- orthorhombic MgLa (#74), constrained to the LaIn lattice: DFT (r2SCAN) mean density of states in a window of roughly ±0.2 eV centred on EF 1.001 states/eV per atom, mean Fermi velocity ⟨vF⟩ 3.042 10⁵ m/s, direction-averaged ωp 3.350 eV, product of resistivity and electron mean free path, averaged over directions 16.75 10⁻¹⁶ Ω m²